Computed values

HSE06 predicts that Zn on the Cd site (Zn<sub>Cd</sub>) (site 1 of 8) in ordered CdS<sub>0.75</sub>Se<sub>0.25</sub> (space group R3m) (sublattice concentration 1/24) has a unit cell dimension a of 4.191 Å, a length of lattice vector c of 82.27 Å, a mean dopant-site bond length (CN = 4) of 2.399 Å and a ΔV<sub>atom</sub>/V<sub>atom</sub> of -0.985 %.

HSE06 gives Ag2Al2S2TeSe (space group P1) a mean nearest-neighbour (NN) distance of selenium for a coordination number of 4 of 2.561 Å.

LDA predicts that the (100) surface of Sc4AsTe3 (space group I4/mmm) (11.4 Å film) (remark: doubtful: it includes the strain energy of another functional's geometry) has a surface energy per unit area of 0.59 J m⁻².

r2SCAN+rVV10 predicts that a neutral Zr vacancy (site 2 of 2) in Zr2TiRuN4 (space group P21/m) (32-atom cell) has an average DOS within approximately ±0.4 eV of the Fermi level of 0.246 states/eV per atom.

PBEsol gives the (100) surface of Y2Sc2Ge2N (space group I4/mmm) (4.3 Å film) a work function Φ of 2.82 eV.

r²SCAN predicts that a neutral Pt-on-Sc antisite (Pt<sub>Sc</sub>) in Sc<sub>3</sub>PtGa<sub>5</sub> (space group P-62m) (supercell size: 27 atoms) has an average DOS within approximately ±0.4 eV of the Fermi level of 0.349 states/eV per atom.

r²SCAN gives Te on the Br site (Te<sub>Br</sub>) (6-fold site) in ordered Rb<sub>0.5</sub>Li<sub>0.5</sub>Br (space group P4/nmm) (sublattice concentration 1/16) a unit cell dimension a of 5.084 Å, a length of lattice vector c of 9.741 Å and a ΔV<sub>atom</sub>/V<sub>atom</sub> of 1.688 %.

In experiments on undoped Mg2GeSe4 (orthorhombic, Pnma), the band gap is 2.02 eV (single crystal). RS-DDH predicts that a neutral Se-on-Ge antisite (Se<sub>Ge</sub>) in Mg<sub>2</sub>GeSe<sub>4</sub> (space group I-42m) (supercell size: 35 atoms) has a calculated max. energy gap near E<sub>F</sub> of 2.053 eV and a calculated energy gap between occupied and unoccupied states of 2.053 eV.

PBEsol predicts that FePt<sub>2</sub>Au (110) (space group P4/mmm) (5.9 Å thick film) has an average nearest-neighbor distance ⟨d<sub>NN</sub>⟩ of 2.632 Å, a slab thickness between the outermost nuclei of 4.183 Å and a minimum nearest-neighbour distance of 2.543 Å.

PET-OMat-S (machine-learned potential) gives Li2SrAsH (space group Cmcm) a formation energy per atom of -0.77 eV atom⁻¹.

LDA gives Cd on the Cu site (Cd<sub>Cu</sub>) (site 2 of 2) in Cu<sub>2</sub>SnCl<sub>6</sub> (space group R3) (sublattice concentration 1/8) (remark: doubtful: the moment doesn't fit the electron count, so bands are partly filled on this k-mesh) a total spin moment per cell of 0.751 Bohr magnetons and a maximum local spin moment of 0.123 Bohr magnetons.

r²SCAN gives Ca<sub>6</sub>AuSb<sub>2</sub> (10-10) (space group P-62m) (7.1 Å thick film) an average DOS within approximately ±0.2 eV of the Fermi level of 0.583 states/eV per atom.

HSE06 predicts that Si on the Ge site (Si<sub>Ge</sub>) in Sc<sub>5</sub>Ge<sub>2</sub>Te<sub>2</sub> (space group Cmce) (sublattice concentration 1/8) has a substitution energy of 0.12 eV.

PET-OMAD-S (machine-learned potential) gives a neutral Pd vacancy (site 3 of 4) in Ca2Pd9Bi (space group P4/mmm) (24-atom cell, from the pure elements) a formation energy of 1.28 eV.

GW (G₀W₀@PBEsol) gives a 2D slab of AlB<sub>3</sub>N<sub>2</sub>P<sub>2</sub> (space group Cm) (2 layers thick) a calculated band gap of 2.75 eV.

r2SCAN-L gives Lu on the Ti site (Lu<sub>Ti</sub>) in L12 TiPt<sub>3</sub> (space group Pm-3m) (sublattice concentration 1/8) (remark: doubtful) an average DOS within approximately ±0.4 eV of the Fermi level of 0.522 states/eV per atom.